* monoclinic HfO2 [P21/c], Al on Hf's site next to Ca on Hf's site: HSE06 (remark: the host may rearrange around Al_Hf–Ca_Hf(0); the host may rearrange around Al_Hf(+1); the host may rearrange around Ca_Hf(0)) association energy (Fermi level at the host's own trapped hole's level, energy cost of separating the pair) 0.80 eV